Simulation summary

Crystal; Symmetry; System; Theory; Remark; Result
InAl2PAs2; I-4m2, #119; uniaxially strained by -3% along [110]; TM; -; "energy relative to the unstrained cell 4.166 meV/atom; uniaxial stress, positive in tension -1.792 GPa"
Ca4Zr3PbO12; Im-3m, #229; -; DFT (PBEsol); -; bulk modulus 158 GPa
CaCo2B2O; I4/mmm, #139; -; hybrid DFT (HSE06); -; "density of states within about 0.4 eV of the Fermi level 0.100 states/eV per atom; highest zone-centre vibration of the computed cell 645.4 cm⁻¹"
HfNb2Se6; P-31m, #162; -; HSE06+D3(BJ); -; "elastic constant C33 80.28 GPa; elastic constant C44 30.51 GPa; Poisson's ratio (Hill average) 0.186"
Ga2AlP2Sb; Cm, #8; -; TASK; -; hole mass (harmonic mean over directions) 0.296 m_e
PtAg5; P2/m, #10; -; DFT (PBEsol); -; "density of states within about 0.4 eV of the Fermi level 0.278 states/eV per atom; highest zone-centre vibration of the computed cell 189.7 cm⁻¹"
Sr3PCl3; Pm-3m; -; DFT (PBEsol); -; bulk modulus 37 GPa
TiRhIr2Al8; P4/mmm, #123; -; r2SCAN+D3(BJ)-ATM; -; energy of formation -0.52 eV per atom
Rb4HCl2Br; P2/m, #10; +1% uniaxial deformation along [100], cell otherwise fixed; hybrid DFT (HSE06); -; "calculated smallest direct gap 4.648 eV; energy relative to the unstrained cell 0.250 meV/atom; uniaxial stress, positive in tension 0.216 GPa"
ordered Zr0.5Ti0.5NiGe2; P4mm, #99; -; r2SCAN+rVV10; -; energy of formation -0.54 eV per atom
OsPt5; Cmmm; -; hybrid DFT (HSE06); -; lowest optical phonon at the zone centre (negative if imaginary) 96.50 cm⁻¹
ordered W1.5Mo1.5Rh; P-4m2, #115; -; DFT (r2SCAN); doubtful; density of states within about 0.2 eV of the Fermi level 1.042 states/eV per atom
ordered ZnSe0.5Te0.5; P3m1, #156; -; hybrid DFT (HSE06); -; volume 26.0 Å³ per atom
MgAuF4; P2_1/c, #14; -; DFT (r2SCAN); -; energy of formation -2.31 eV per atom
ordered Sr0.5Ca0.5Bi2O4; Cm, #8; +2.4% (100) biaxial strain; r2SCAN+D4; -; volume 18.3 Å³ per atom
Zr3As; Pm-3n, #223; -; PET-OMat-S (machine-learned potential); -; bulk modulus 100 GPa